First-principles data

Fr<sub>3</sub>YLu<sub>2</sub>S<sub>6</sub> (C2/m) was studied in HISS, where its harmonic mean of the directional hole effective masses equals 0.662 m0, its G<sub>H</sub> equals 29.34 GPa, its Young's modulus (Voigt–Reuss–Hill average) equals 73.06 GPa, its frequency of the highest optical mode at Γ in the computed cell equals 283.3 cm^-1, its alloy formation enthalpy from the R-3m parent compounds FrLuS<sub>2</sub> and FrYS<sub>2</sub> equals 0.610 meV atom⁻¹ and its Hill-averaged Poisson ratio equals 0.245.
Zn2SnS4 (P-42m) was studied in SOGGA11, where its harmonic mean of the directional hole effective masses equals 0.793 m0 and its 50th-percentile optical transition energy equals 6.036 eV.
Within LDA, a two-dimensional crystal of Al<sub>2</sub>Se<sub>5</sub> (C2/m) (N = 2 layers) is found to have a harmonic mean of the directional hole effective masses of 0.774 m0.
A free-standing 2D crystal of AlCl3 (R-3) (3 ML) was studied in optB88-vdW (remark: doubtful), where its harmonic mean of the directional hole effective masses equals 1.946 m0.
Within GGA-PBEsol, Cs<sub>4</sub>Na<sub>4</sub>Tl<sub>4</sub>BiSb<sub>3</sub> (R3m) is found to have a harmonic mean of the directional hole effective masses of 0.382 m0 and an alloy formation enthalpy from the R3m parent compounds CsNaTlBi and CsNaTlSb of 0.312 meV atom⁻¹.
Cs<sub>2</sub>RbKCd<sub>4</sub>P<sub>4</sub> (C2/m) was studied in r²SCAN, where its harmonic mean of the directional hole effective masses equals 0.136 m0 and its alloy formation enthalpy from the P-3m1 parent compounds CsKCd<sub>2</sub>P<sub>2</sub> and CsRbCd<sub>2</sub>P<sub>2</sub> equals 2.027 meV atom⁻¹.
Within rev-vdW-DF2, Hg<sub>4</sub>TeSO<sub>8</sub> (P2) is found to have a harmonic mean of the directional hole effective masses of 0.570 m0 and an alloy formation enthalpy from the P2/c parent compounds Hg<sub>2</sub>SO<sub>4</sub> and Hg<sub>2</sub>TeO<sub>4</sub> of 7.078 meV atom⁻¹.
Within GGA-PBEsol, SrO<sub>3</sub> (Aea2) is found to have a harmonic mean of the directional hole effective masses of 2.029 m0, a G<sub>H</sub> of 18.00 GPa, a Young's modulus (Voigt–Reuss–Hill average) of 49.32 GPa, a Hill-averaged Poisson ratio of 0.370 and a longitudinal wave velocity of the polycrystalline aggregate of 4.663 km/s.